Simulation summary

crystal, symmetry, case, theory, remark, result
Ni2AuZn, P4/mmm, at 2.5 GPa, DFT-LDA, -, density of states within about 0.2 eV of the Fermi level 1.006 states/eV per atom; mean Fermi velocity 2.678 10⁵ m/s; spin polarisation near the Fermi level -25.98 %; largest spin moment on one atom 0.184 μB
trigonal MoO6TaTi, "P-31c, no. 163", uniaxial [11-20] strain of +3%, GGA-PBEsol, -, "largest spin moment on one atom 2.119 μB; energy relative to the unstrained cell 8.099 meV/atom; uniaxial stress, positive in tension 8.159 GPa"
cubic CuIr7, "Fm-3m, no. 225", ε_biax = -1% in the (001) plane, HSE, -, volume 14 Å³ per atom
tetragonal CoNi4, "I4/mmm, no. 139", -, HSE, -, net moment 1.1 μB per atom
C2N2Se, Cmce, at 6 GPa, r2SCAN+D3(BJ), -, lattice constant a 8.792 Å; lattice constant b 6.606 Å; lattice constant c 10.79 Å; density 2.777 g/cm³; mean distance to the nearest neighbour 1.288 Å; shortest distance from Se to its first shell of neighbours 1.839 Å
tetragonal Al2Fe3Ti, "P4/mmm, no. 123", -, PBEsol+SOC, -, "density of states within about 0.2 eV of the Fermi level 0.986 states/eV per atom; largest spin moment on one atom 0.932 μB; largest orbital moment on one atom, in size 0.052 μB"
cubic LaLi5, "F-43m, no. 216", -, SevenNet-0 (machine-learned potential), -, bulk modulus 22 GPa
orthorhombic Ag3NiO6, "Cmmm, no. 65", -, vdW-DF, -, calculated band gap 0.0 eV
tetragonal N2NbO4Sr2Ta, "P4cc, no. 103", under 2.5 GPa pressure, r²SCAN, -, mean electron mass 0.57 electron masses
cubic NNiV3, "Pm-3m, no. 221", -, HSE, "doubtful: a missing or small moment may come from starting with too little spin, or none", bulk modulus 261 GPa
tetragonal dimolybdenum boride, "I4/mcm, no. 140", "+1% [001] uniaxial strain, lateral dimensions fixed", r²SCAN, -, mean distance to the nearest neighbour 2.383 Å; shortest distance from B to its first shell of neighbours 2.383 Å; longest distance from B to its first shell of neighbours 2.402 Å
rhombohedral As3Ga4In3Sb4, "R3m, no. 160", ε_biax = +1.2% in the (0001) plane, r²SCAN, -, volume 29 Å³ per atom
trigonal Pd3SSe4Te, "P3m1, no. 156", "+1.5% (0001) biaxial strain, out-of-plane dimension fixed", r2SCAN+D3(BJ), -, "density of states within about 0.2 eV of the Fermi level 0.420 states/eV per atom; energy relative to the unstrained cell 5.386 meV/atom; mean in-plane stress, positive in tension 2.844 GPa"
monoclinic F2Hf2NbO8V, "Cm, no. 8", under 2 GPa pressure, r²SCAN, doubtful, hole mass (harmonic mean over directions) 5.998 m_e
RhGa2O6, Pnnm, -, DFT-LDA, -, density of states within about 0.4 eV of the Fermi level 0.563 states/eV per atom
SrZn5, F-43m, -, PET-OMat-S (machine-learned potential), -, energy of formation -0.1 eV per atom
orthorhombic Ni2Se3, "Cmcm, no. 63", -, rev-vdW-DF2, -, volume 20 Å³ per atom
Ba2Sr2Se3Te, Pmmm, -1% biaxial strain in the (001) plane, HSE, -, longest distance from Ba to its first shell of neighbours 3.382 Å; strain normal to the (001) plane 0.685 %
cubic NiTa3, "Pm-3n, no. 223", constrained to the Ta3Pd lattice, r²SCAN, -, largest spin moment on one atom 0.000 μB; Poisson's ratio (Hill average) 0.273; longitudinal speed of sound in a polycrystal 4.446 km/s; transverse speed of sound in a polycrystal 2.484 km/s; elastic Debye temperature 318.8 K
PtS2, P63mc, -, MVS, -, mean electron mass 0.36 electron masses
tetragonal AgCuPS4, "I-4, no. 82", ε_biax = +0.75% in the (001) plane, r²SCAN, -, lattice constant a 5.965 Å; lattice constant c 8.509 Å; density 3.627 g/cm³; mean distance to the nearest neighbour 2.147 Å; shortest distance from P to its first shell of neighbours 2.046 Å; longest distance from P to its first shell of neighbours 2.046 Å
MnZn2Al6, P-62c, -, PBEsol+DMFT, -, largest lasting moment of a d shell in the paramagnet 1.144 μB; largest instantaneous moment of a d shell 2.297 μB; mass enhancement of the quasiparticles 1.613
La4IrSeS2, P2/m, -1.2% uniaxial strain along [001], GGA-PBEsol, -, "density of states within about 0.2 eV of the Fermi level 0.727 states/eV per atom; energy relative to the unstrained cell 0.942 meV/atom; uniaxial stress, positive in tension -0.942 GPa"
monoclinic Cl2O2Pb2Zn, "C2/m, no. 12", -, rev-vdW-DF2, -, energy of formation -1.4 eV per atom